Formula  Symmetry  Case  Functional  per-axis RMS thermal displacement of Sr atoms at 0 K from HSE06 [angstrom]  per-axis RMS thermal displacement of Sr atoms at 298 K from HSE06 [angstrom]
orthorhombic SrRh2O4  Pnma  element: Sr  harmonic phonons in HSE06 (as a correction to r²SCAN's)  0.0357  0.065
SrCaV4O8  C2  element: Sr  harmonic phonons in HSE06 (with PBEsol+U's Born charges)  0.0357  0.065
orthorhombic SrIr2O4  Pnma  element: Sr  harmonic phonons in HSE06 (as a correction to r²SCAN's)  0.036  0.066